DFT results

formula & symmetry & method & result \\
\hline
monoclinic V$_{2}$MoCr$_{8}$ & C2/m & r2SCAN meta-GGA & mean atomic volume 13.2 Å³ per atom \\
tetragonal BaO$_{2}$ & I4/mmm & HSE06 hybrid DFT & theoretical smallest direct band-gap energy E$_{g}$,dir 3.82 eV; theoretical band gap in the presence of spin-orbit coupling 3.81 eV \\
orthorhombic BaSrGaGe & Amm2 & r2SCAN meta-GGA & bare Drude plasma energy 1.99 eV; lowest of the three principal unscreened plasma energies 0.73 eV; lowest volume plasmon energy E$_{p}$ 10.78 eV; solar absorptance at zero transmittance 57 %; fraction of daylight transmitted by a 10-nm-thick film 30 %; width of the hyperbolic frequency range 0.18 eV \\
orthorhombic FeCo$_{3}$ & Immm & r2SCAN meta-GGA & imaginary part of the dielectric constant due to interband transitions at 3 eV 19; imaginary part of the dielectric constant due to interband transitions at 5 eV 4.4 \\